Crystal  Space group  Functional  V/N [Å³/atom]
ordered Al0.5In0.5P0.25As0.75  C2/m  r2SCAN meta-GGA  20.0